r2SCAN+rVV10 gives platinum cluster (n = 5) on a monolayer MoTe2 support (lowest heaped or upright form) a shortest Pt-Pt distance within the cluster of 2.55 Å, a shortest distance to a surface Te atom of 2.52 Å, a net Bader charge on the cluster of -1.59 e, a net Hirshfeld spin moment on the cluster of 0.0 μB and an adhesion energy against the free cluster frozen in this shape (positive if bound) of 8.23 eV.